Simulation summary

When the (100) facet of orthorhombic InAlPAs (space group Pmm2, orthorhombic) (10.2 Å film) is calculated with TASK, the calculated direct band gap is 2.140 eV.
We ran GGA-PBEsol on the (100) facet of tetragonal ordered Mg0.2Cd0.8O (space group I-4, tetragonal) (11.8 Å film) and found that its calculated direct band gap is 0.190 eV.
We ran HSE06+D3 on a two-dimensional crystal of rhombohedral PbZnTe2 (space group R3m, rhombohedral) (3 layers) and found that its calculated direct band gap is 1.522 eV.
When the (100) surface of Pb3Sn2Se5 (space group Immm) (8.5 Å film) is calculated with HSE06, the calculated direct band gap is 1.533 eV.